| compound | symmetry | functional | Hill shear modulus [GPa] | VRH-averaged elastic modulus E [GPa] |
|---|---|---|---|---|
| tetragonal AgFe2InTe4 | I-42m | MACE-MPA-0 (machine-learned potential) | 14.32 | 38.66 |